Simulation summary

LuO2 [C2/m], Ti-for-Lu substitution, 1 in 8
functional: r2SCAN
net spin moment of the cell: 1 μB
largest spin moment on one atom: 0.249 μB

Cu2HgSiS4 [Pmn21], Cr substituting for Si, 1 in 4
functional: HSE06
calculated widest gap near the Fermi level: 1.203 eV
calculated gap between filled and empty levels: 1.203 eV
net spin moment of the cell: 2 μB
largest spin moment on one atom: 2.320 μB

(1 0 0)-oriented BaAuZn2Si surface [I4mm], 4.4 Å film
functional: r2SCAN
remark: doubtful
density of states within about 0.2 eV of the Fermi level: 0.457 states/eV per atom

BaSrAl4 [F-43m], neutral antisite Sr on the Ba sublattice, 24-atom cell, from the pure elements
functional: LAK
remark: doubtful: it includes the strain energy of another functional's geometry
formation energy: -0.37 eV